First-principles data

3C-silicon carbide (space group F-43m), point defect Fe<sub>i</sub> by DD-RSH-CAM (remark: a lower state may be missing; this method missed its lab check) => maximum stable charge state 3 e, lowest charge state that is stable 0.00 e
a-InGaZnO<sub>4</sub> (6.9 OH/nm²), surface Zn atom (bonded to 3 O, and to O of the adsorbate; 3.4 Å below the adsorbate-free surface's top heavy atom) beside the adsorbed product of the step O-Zr(NEtMe)3* + H2O → O-Zr(NEtMe)2(OH)* + HNEtMe (earlier: Zr(NEtMe)4 binds at O-H and loses NEtMe as HNEtMe), 0.86 nm⁻² coverage by HSE06 ΔSCF on r²SCAN+rVV10 geometries (remark: its lab check passed, but had no case like this; one small patch, and a learned potential made the glass; the surface is metastable, as it has a lower form; its calibration, in a metal, may not carry over; the product may have lower forms) => Zn 2p3/2 binding energy (referenced to the vacuum level of the adsorbate-free surface, calibrated to one measured line) 1026.01 eV
free-standing α-PbO<sub>2</sub>-type (Pbcn) GeO<sub>2</sub>(001) slab with 4 cation layers, hkl relative to a 4.3 Å × 5.3 Å × 4.8 Å cell, unpassivated by r²SCAN+rVV10 (remark: not checked against measurements; it may have no barrier to the lower form; only metastable) => surface excess stress parallel to the cell edge of length 4.30 Å (positive values indicate tension) 1.87 N/m, surface stress in the in-plane direction orthogonal to the 4.30 Å edge of the surface cell (positive values tensile) 0.66 N/m, surface shear stress magnitude along the 4.30 Å cell vector 0.00 N/m
otherwise Cl-covered Si(001)-2×1, reaction Si4H10(g) → Si2H5* + Si2H5* (dissociative adsorption) at the two atoms of one dimer (bare Si and bare Si), 2.36 nm² cell by transition-state theory on rev-vdW-DF2//r²SCAN+rVV10 (remark: r2SCAN+rVV10 missed its lab check on barriers; a lower path may exist) => decadic logarithm of the rate per available site in 1/s, from the gas phase over the barrier, at 1 Torr and 400 °C 0.4, decadic logarithm of the rate per available site in 1/s, from the gas phase over the barrier, at 1 Torr and 600 °C 0.3, decadic logarithm of the rate per available site in 1/s, from the gas phase over the barrier, at 1 Torr and 800 °C 0.3, decadic logarithm of the rate per available site in 1/s, from the gas phase over the barrier, at 1 Torr and 1000 °C 0.3, log10 of the rate constant in s⁻¹ from the adsorbed state at 400 °C 7.7, log10 of the rate constant in s⁻¹ from the adsorbed state at 600 °C 8.8
w-Al<sub>0.67</sub>Sc<sub>0.33</sub>N:La with La at 12.5% of cation sites, fully relaxed, single Al<sub>26</sub>Sc<sub>16</sub>La<sub>6</sub>N<sub>48</sub> SQS by r2SCAN => ε<sub>⊥</sub>(0) relative to c at fixed strain 12.13, static relative permittivity ε<sub>r</sub> along c at constant strain 15.89
aluminum at the coincidence-lattice interface of iridium (111) with the tantalum-terminated (0001) face of WC-type TaN, substituting on the most compressed Ir site, one solute atom per 1.02 nm², matched at 16:13 surface cells, rotated by 13.9°, TaN strained by 2.7% and 2.7% by r2SCAN (remark: not checked against measurements; an idealized interface, with no sites tried inside the TaN) => energy of the segregated solute minus that of the solute on a substitutional site in bulk Ir 0.05 eV
gas-phase dissociation HfCl2(NMe2)2⁻ → HfCl(NMe2)2⁻ + Cl by ωB97M-V//ωB97X-D3(BJ) (remark: not checked against measurements) => 0 K dissociation energy 5.16 eV
cubic CuBe (space group Pm-3m), APB on (110), displacement vector 1/2[1-11] by LDA on r²SCAN geometries (remark: the same calculation in r2SCAN missed its lab check) => fault energy per unit area 345 mJ/m²
orthorhombic CaAg (space group Cmcm), r2SCAN cell and atomic positions, with b > c > a by HSE06 + Boltzmann transport with a constant relaxation time (remark: the same calculation in r2SCAN missed its lab check on Hall coefficients for a constant mean free path; a component's sign depends on the scattering that is assumed) => ordinary Hall coefficient for B ∥ a and ω<sub>cτ</sub> ≪ 1 at 295 K (R<sub>H</sub> < 0 for electrons) -0.636 ×10⁻¹⁰ m³/C, ordinary R<sub>H</sub> (B ∥ b, B → 0, 295 K) -1.04 ×10⁻¹⁰ m³/C, weak-field ordinary Hall constant at 295 K for a c-axis field (positive if hole-like) -1.21 ×10⁻¹⁰ m³/C, directional mean of the ordinary Hall coefficient for ω<sub>cτ</sub> ≪ 1 at 295 K (R<sub>H</sub> < 0 for electrons) -0.962 ×10⁻¹⁰ m³/C
clean Rh(111), Cl atom (in AlCl2; bonded to Al) of the adsorbed product of the step AlCl3 → AlCl2* + Cl*, 1.01 nm⁻² coverage by RPBE ΔSCF on r²SCAN+rVV10 geometries (remark: not checked against measurements; the product may have lower forms) => Cl 2p3/2 core-electron binding energy shift (ΔCEBE) relative to Cl bound to Al in an isolated AlCl<sub>3</sub> molecule once the adsorbate-free substrate's work function is added -2.99 eV
gas-phase reaction SiH3Me + HF → SiH3F + CH4 by r²SCAN-D4//PBE0-D3(BJ) (remark: not checked against measurements; the barrier from the reactants' complex may be much higher) => apparent enthalpy barrier of the single step at 298 K, relative to infinitely separated reactants 129.4 kJ/mol
Ru(cyclo[CH<sub>2</sub>CHCHCHCHCH]) on the Ru(0001) surface by optB88-vdW//rev-vdW-DF2 (remark: the same calculation in rev-vdW-DF2 missed its lab check) => formation energy referenced to solid Ru and gas-phase CH<sub>4</sub> and H<sub>2</sub> 5.76 eV
a-MoO<sub>3</sub> surface (4.1 OH nm⁻²) representing the native oxide of molybdenum, butanal adsorbed, A = 1.46 nm² per cell by transition-state theory on HSE06-D3(BJ)//r²SCAN+rVV10 (remark: not checked against measurements; one patch of a glass that a learned potential made) => Arrhenius activation energy of molecular desorption at 250 °C 0.80 eV, log10[k<sub>des</sub>,mol (s⁻¹)] at 150 °C 8.0, log10[k<sub>des</sub>,mol (s⁻¹)] at 250 °C 9.8, log10[k<sub>des</sub>,mol (s⁻¹)] at 350 °C 11.0, log10[k<sub>des</sub>,mol (s⁻¹)] at 450 °C 11.9
COH adsorbed on Sc/Si-terminated ScSi(010) (axes c < a < b) by r²SCAN+rVV10//rev-vdW-DF2 (remark: the same calculation in rev-vdW-DF2 missed its lab check; the program warned about an electronic state; some starts fell apart, so it may be short-lived) => energy of formation from CH<sub>4</sub>(g), H<sub>2</sub>O(g) and H<sub>2</sub>(g) 2.32 eV
gas-phase silylation Cu(iPr-amd) + SiH4 → Cu(SiH3) + HiPr-amd, HiPr-amd: N,N'-diisopropylacetamidine, iPr-amd: N,N'-diisopropylacetamidinate by PBE0-D3(BJ)//ωB97X-D3(BJ) (remark: not checked against measurements; the saddle lies below the separated products) => ΔH‡(298 K) relative to separated reactants on the singlet surface -30.4 kJ/mol
Bi interstitial in hydrogenated amorphous silicon carbonitride (a-SiCN:H, 39 at.% H), E<sub>F</sub> = E<sub>CBM</sub> − E<sub>g</sub>/2 by HSE06 on r²SCAN geometries (remark: not checked against measurements; the glass is a bond-switching model) => lowest-energy charge state 0.00 e